Task: estimate the r2SCAN+rVV10 result for a short-circuited TiN(111)/Hf0.5Zr0.5O2(001)/TiN(111) capacitor with a polar Pca2_1 film and N-terminated electrodes (8 cation planes thick, ordered alloy, rock-salt TiN strained to fit the film, abrupt single-domain model, polarization counted from cubic fluorite, with 1/2 O added for each outermost cation at its top interface, polarized toward the top interface) (remark: not checked against measurements; an electrode reconstructed; an electrode reconstructed in the reference capacitor; includes any change in the interface's reconstruction).
Answer: uncorrected oxygen incorporation energy at the stoichiometric interface with respect to O2 at 0 K -2.21 eV per O added

Q: What does r2SCAN+rVV10 give for polar o-phase (Pca21) Hf0.5Zr0.5O2(001) with RuAl(110) top and bottom contacts shorted together (8 cation planes thick, ordered alloy, CsCl-type RuAl strained to fit the film, abrupt single-domain model, polarization counted from cubic fluorite, with 1/2 O added for each outermost cation at its top interface, polarized toward the top interface) (remark: not checked against measurements; includes any change in the interface's reconstruction)?
A: The uncorrected oxygen incorporation energy at the stoichiometric interface with respect to O2 at 0 K is -4.06 eV per O added.